Calculated properties

Q: What does WC give for SbTe5 (space group P2/m)?
A: The DOS within ~0.4 eV of EF is 0.455 states/eV per atom.

Q: What does optB88-vdW give for TiSnSi₂O₇ (space group C2)?
A: The ΔHf is -2.7 eV per atom.